Simulation summary

Calculations on Sb substituting for As (site 2 of 5) in InGa4As5 in Cm (1 in 15) with r2SCAN (remark: doubtful: it includes the strain energy of another functional's geometry) yield a substitution energy of 0.83 eV.

Calculations on substitutional Ta on the Lu site in cubic lutetium dihydride (sublattice concentration 1/8) with LDA (remark: doubtful: it includes the strain energy of another functional's geometry) yield a substitution energy of 1.80 eV.

Calculations on substitutional Al on the In site in wurtzite indium nitride in P6_3mc, No. 186 (sublattice concentration 1/18) with PBE yield a substitution energy of -2.55 eV.

Calculations on Ta substituting for Pb in Ba2PbHfO6 in Fm-3m (1 in 4) with r2SCAN yield a substitution energy of -6.61 eV.

Calculations on substitutional P on the Te site in In4TeSe2S in P3m1, No. 156 (sublattice concentration 1/4) with SevenNet-0+D3(BJ) (machine-learned potential) yield a substitution energy of 0.79 eV.

With PBE, we obtain for substitutional Ga on the Al site in RuAl2 in P4/mmm, No. 123 (sublattice concentration 1/16) (remark: doubtful: it includes the strain energy of another functional's geometry) a substitution energy of 0.27 eV.

With PBE, we obtain for substitutional Sb on the Ge site in YAl2Ge2 in P-3m1, No. 164 (sublattice concentration 1/12) a substitution energy of 0.58 eV.

Calculations on S substituting for N in rock-salt HfN in Fm-3m (1 in 16) with r2SCAN (remark: doubtful: it includes the strain energy of another functional's geometry) yield a substitution energy of 3.18 eV.

Calculations on substitutional As on the Te site in pyrite-type rhodium ditelluride (sublattice concentration 1/16) with LDA (remark: doubtful: it includes the strain energy of another functional's geometry) yield a substitution energy of -0.05 eV.

With PBE, we obtain for substitutional P on the N site in Zr2N in P4_2/mnm, No. 136 (sublattice concentration 1/8) (remark: doubtful: it includes the strain energy of another functional's geometry) a substitution energy of 1.68 eV.

With PET-OMat-S (machine-learned potential), we obtain for Sr substituting for Th in ThTc2Si2 in I4/mmm (under +1.6% of biaxial strain in the (001) plane (on the ordered crystal's own axes), 1 in 5) a substitution energy of 1.68 eV.

Calculations on substitutional Cl on the S site in Cu2S (copper(I) sulfide) in I4_1/amd, No. 141 (biaxial ε∥ = +0.75% on (001), doping level 1/8) with PET-OMAD-S (machine-learned potential) yield a substitution energy of 0.90 eV.

Calculations on substitutional B on the N site in Zr2CN in Pmmm, No. 47 (in-plane biaxial strain of +3%, (100) orientation (pseudocubic {110}), 1-in-8 substitution) with PBEsol yield a substitution energy of 2.64 eV.

With PET-MAD-S 1.6 (machine-learned potential), we obtain for substitutional Hg on the Ag site in AgInS2 (silver indium sulfide) in Fdd2, No. 43 (biaxial ε∥ = -1% on (110), doping level 1/8) a substitution energy of 0.61 eV.

With r2SCAN+D3(BJ), we obtain for substitutional Nb on the Ti site in LiLaTi2O6 in Pmm2, No. 25 (sublattice concentration 1/8) (remark: doubtful: it includes the strain energy of another functional's geometry) a substitution energy of 1.67 eV.

With PBEsol, we obtain for substitutional Ca on the Y site in alpha-yttrium dicarbide (sublattice concentration 1/8) a substitution energy of 0.88 eV.

Calculations on substitutional P on the S site (site 1 of 3) in W4Se5S3 in Cm, No. 8 (sublattice concentration 1/6) with PBE (remark: doubtful: it includes the strain energy of another functional's geometry) yield a substitution energy of 1.65 eV.

With MS2, we obtain for substitutional Si on the As site in SrAg4AsSb in R3m, No. 160 (sublattice concentration 1/4) (remark: doubtful: it includes the strain energy of another functional's geometry) a substitution energy of 1.02 eV.

Calculations on substitutional Ga on the Zn site (site 1 of 2) in MgZnO2 in Ama2, No. 40 (sublattice concentration 1/8) with PET-OMAD-S (machine-learned potential) yield a substitution energy of -0.03 eV.

Calculations on substitutional Si on the P site (next to 2 Cd and 2 Ta) in Cd2GaTaP4 in Pmm2, No. 25 (sublattice concentration 1/16) with PBEsol yield a substitution energy of 1.92 eV.

Calculations on Br substituting for Te in PtTe in R-3m (1 in 14) with MACE-MPA-0 (machine-learned potential) (remark: doubtful: it includes the strain energy of another functional's geometry) yield a substitution energy of 0.46 eV.

Calculations on substitutional Y on the Zr site in C15 ZrMo2 (sublattice concentration 1/8) with r2SCAN yield a substitution energy of 0.92 eV.

Calculations on substitutional Al on the Si site in fluorite-type cobalt disilicide (sublattice concentration 1/16) with MACE-MPA-0 (machine-learned potential) yield a substitution energy of 0.06 eV.

Calculations on Ge substituting for Ga in ZnAlGaSe4 in I-4 (1 in 5) with LDA (remark: doubtful: it includes the strain energy of another functional's geometry) yield a substitution energy of 1.80 eV.

With r2SCAN, we obtain for substitutional F on the O site (3-fold site) in InCu7O4 in C2/m, No. 12 (sublattice concentration 1/8) a substitution energy of 0.12 eV.

With r2SCAN, we obtain for substitutional Bi on the Pb site (next to 3 S and 3 Se) in Pb5S2Se3 in C2/m, No. 12 (sublattice concentration 1/15) a substitution energy of 1.29 eV.

With PBE, we obtain for substitutional C on the N site (next to 6 Ti) in Ti3InN4 in Pm-3m, No. 221 (sublattice concentration 1/16) (remark: doubtful: it includes the strain energy of another functional's geometry) a substitution energy of 1.13 eV.

Calculations on substitutional Re on the W site in C15 HfW2 in Fd-3m, No. 227 (sublattice concentration 1/16) with MACE-MPA-0 (machine-learned potential) yield a substitution energy of -0.41 eV.

With SevenNet-0+D3(BJ) (machine-learned potential), we obtain for S substituting for Br in AuBr in P42/ncm (under +1.2% of biaxial strain in the (001) plane, 1 in 16) a substitution energy of 0.92 eV.

Calculations on As substituting for Ge (next to 6 Li) in Li2SrHfGe2 in P-62m (1 in 12) with PBEsol yield a substitution energy of -0.79 eV.

With PBEsol, we obtain for substitutional Si on the As site in In4AlGaP4As2 in P2, No. 3 (sublattice concentration 1/4) a substitution energy of 1.36 eV.

With r2SCAN, we obtain for substitutional Ge on the Al site (site 3 of 4) in kyanite (Al2SiO5) (sublattice concentration 1/8) a substitution energy of 6.82 eV.